First-principles data

We ran HSE on the (11-20) face of rhombohedral Ti2RhNiSb2 (R3m) (8.4 Å film) and found that its VBM depth below vacuum is 4.40 eV. When the point defect Zn_Cu (next to 3 Cu and 3 Si) in trigonal Ca2Cu4SiGe (P-3m1) (1 in 16) is calculated with HSE, the DOS near EF (about ±0.4 eV) is 0.280 states/eV per atom. When the (110) face of tetragonal V4Rh5 (I4/mmm) (11.3 Å film) is calculated with r²SCAN, the workfunction is 4.63 eV. We ran TASK on rhombohedral LiYPo2 (R-3m) and found that its harmonic mean of the directional hole effective masses is 0.346 m0. We ran HISS on the (001) face of orthorhombic NaCuZrTe3 (Pnma) (10.8 Å film) and found that its CBM depth below vacuum is 4.05 eV. When NdRu2Si2 (I4/mmm) is measured, the ordered moment is 3.23 μB (for Nd, amplitude of sine-wave modulation, below 26 K, neutron diffraction). We ran r²SCAN on tetragonal NdRu2Si2 (I4/mmm) (remark: doubtful: the cell isn't fully relaxed) and found that its DOS near EF (about ±0.4 eV) is 0.973 states/eV per atom, its spin polarization around the Fermi energy is 54.56 % and its largest local spin magnetic moment μ_spin is 3.357 μ_B. When the point defect Va_C× (next to 4 Ti and 2 V) in tetragonal TiVC (I-4m2) (30-atom cell) is calculated with GGA-PBEsol (remark: doubtful: the average over energy may be far from the value at the Fermi level itself, and can even change the other way), the DOS near EF (about ±0.4 eV) is 0.743 states/eV per atom. When ZrHgS2 (R-3m) is calculated with GGA-PBEsol (remark: doubtful: it relaxed to a cell whose proportions differ from the given one's by over 8%), the cell volume per atom is 23.5 Å3/atom. We ran HSE on the (100) face of matlockite-type BaFCl (P4/nmm) (6.5 Å film) and found that its CBM depth below vacuum is 0.96 eV. When trigonal InGa2N2As (P3m1) is calculated with HSE (remark: doubtful: it includes the strain energy of another functional's geometry), the formation energy from the elements is -0.09 eV per atom. We ran N12 on the point defect Pd_Au (10-fold site) in tetragonal Au2Cu2Sn (I4mm) (1 in 10) (remark: doubtful: it includes the strain energy of another functional's geometry) and found that its ΔE_sub is -0.43 eV. When the (001) face of orthorhombic tin sesquiselenide (Sn2Se3) (Pnma) (7.1 Å film) is calculated with r2SCAN+rVV10, the VBM depth below vacuum is 5.70 eV. When the point defect Ge_In in monoclinic In2Al3P5 (C2) (1 in 6) is calculated with optB88-vdW, the total spin magnetic moment of the cell is 0.973 μ_B and the largest local spin magnetic moment μ_spin is 0.138 μ_B. When the (11-20) face of diyttrium carbide electride (5.3 Å film) is calculated with GGA-PBEsol, the DOS near EF (about ±0.2 eV) is 1.175 states/eV per atom. When the point defect Pd_Mg in anti-bixbyite magnesium nitride (1 in 24) is calculated with HSE, the cell length a is 9.931 Å and the change in average atomic volume is 0.344 %. When the point defect Si_Ga (next to 12 Ga) in cubic AgGa7 (Fm-3m) (1 in 28) is calculated with r2SCAN+SOC (remark: doubtful), the DOS near EF (about ±0.4 eV) is 0.368 states/eV per atom. We ran r²SCAN on the point defect Ge_As (9-fold site) in hexagonal SrRh6As4 (P-6m2) (1 in 12) and found that its ΔE_sub is -0.31 eV. We ran SevenNet-l3i5 (machine-learned potential) on the point defect Vac_Bi× in cubic ZrBi (P2_13) (32-atom cell, Zr-rich) and found that its formation enthalpy is 1.14 eV. When the (101) surface of HfTi2Si2 (P4/mbm) (9.0 Å film) is calculated with HSE, the DOS near EF (about ±0.2 eV) is 0.484 states/eV per atom. We ran r2SCAN+D3(BJ) on a sheet of Hf2ZrSnS8 (C2/m) (2 layers) and found that its harmonic mean of the directional hole effective masses is 0.379 m0. When W2MoCo3 (Pmm2) is calculated with GGA-PBEsol, the formation energy from the elements is 0.12 eV per atom. When the point defect Vac_C× (site 1 of 2) in orthorhombic HfTi7C2N2 (Pmm2) (36-atom cell) is calculated with GGA-PBEsol, the DOS near EF (about ±0.4 eV) is 0.651 states/eV per atom. We ran SOGGA on orthorhombic Ca2Rh4NiB4 (Fmmm) (remark: doubtful: the average over energy may be far from the value at the Fermi level itself, and can even change the other way) and found that its DOS near EF (about ±0.4 eV) is 0.197 states/eV per atom. We ran HSE on tetragonal BaZnSe2 (P4_2/m) and found that its cell length a is 7.303 Å and its c-axis lattice parameter is 5.368 Å. When the (11-20) face of hexagonal CoWP2 (P6_3/mmc) (6.5 Å film) is calculated with optB86b-vdW, the calculated VBM–CBM gap is 0.00 eV. When the (101) surface of Ba4AsP (P4/mmm) (4.4 Å film) is calculated with WC, the calculated VBM–CBM gap is 0.00 eV. We ran r²SCAN on tetragonal CdBeHg2Te4 (I-42m) and found that its elastic-constant Debye temperature TD is 173.0 K. When monoclinic Li2Y2I5Br3 (Cm) is calculated with rev-vdW-DF2, the formation energy from the elements is -1.80 eV per atom. When the point defect Ga_Sn in monoclinic Cs2Au2SnS4 (C2/c) (1 in 4) is calculated with GGA-PBEsol, the total spin magnetic moment of the cell is 0.986 μ_B. We ran r²SCAN on the point defect Ca_W in hexagonal WRh3 (P6_3/mmc) (1 in 6) and found that its DOS near EF (about ±0.4 eV) is 0.673 states/eV per atom. When the point defect H_i× in hexagonal Ta2WMoP4 (P-6m2) (32-atom cell) is calculated with OFR2, the DOS near EF (about ±0.4 eV) is 0.423 states/eV per atom. We ran r2SCAN+SOC on Hg substituting for In (site 3 of 3) in Ba2AuIn4Ge3 (P-4m2) (12.5% Hg) and found that its DOS near EF (about ±0.4 eV) is 0.367 states/eV per atom.